Computed values

hydrogen-terminated silicon (100) in the 2×1 reconstruction (one H at each end of every dimer), one impact of a neutral 25 eV Ar atom, incident along the normal, aimed at a point 0.1 Å from the middle of the widest gap between the top atoms, on a line that passes 1.91 Å from Si 1.2 Å below the top and 0.15 Å from Si 2.5 Å below the top, slab at 0 K, depths below the host's highest atom, negative above it
functional: r2SCAN molecular dynamics
remark: one trajectory, not a mean
distance between the projectile and the closest atom at time 39.9 fs: 1.60 Å
distance between the projectile and the closest atom at time 41.8 fs: 1.62 Å
distance between the projectile and the closest atom at time 166.4 fs: 3.23 Å
distance between the projectile and the closest atom at time 291.8 fs: 2.51 Å
distance between the projectile and the closest atom at time 417.2 fs: 2.76 Å
distance between the projectile and the closest atom at time 542.6 fs: 2.71 Å

uncovered W(100) substrate, one impact of a neutral 15 eV He atom, incident along the normal, on a line that passes 1.18 Å from W at the top and 1.37 Å from W 1.5 Å below the top, slab at 0 K, depths below the host's highest atom, negative above it
functional: r2SCAN molecular dynamics
remark: one trajectory, not a mean
distance between the projectile and the closest atom at time 16.3 fs: 1.62 Å
distance between the projectile and the closest atom at time 19.5 fs: 1.49 Å
distance between the projectile and the closest atom at time 29 fs: 1.26 Å
distance between the projectile and the closest atom at time 53.7 fs: 1.29 Å
distance between the projectile and the closest atom at time 118.7 fs: 1.71 Å
distance between the projectile and the closest atom at time 177.1 fs: 1.61 Å

bare Pt(111), one impact of a neutral 14.3 eV Xe atom, incident at 45° from the normal, on a line that passes 0.92 Å from Pt at the top and 1.05 Å from Pt at the top, slab at 0 K, depths below the host's highest atom, negative above it
functional: r2SCAN molecular dynamics
remark: one trajectory, not a mean
distance between the projectile and the closest atom at time 87.2 fs: 1.95 Å
distance between the projectile and the closest atom at time 94.9 fs: 2.04 Å
distance between the projectile and the closest atom at time 139.2 fs: 3.17 Å
distance between the projectile and the closest atom at time 180.9 fs: 3.49 Å
distance between the projectile and the closest atom at time 201.6 fs: 3.81 Å
distance between the projectile and the closest atom at time 243.4 fs: 4.68 Å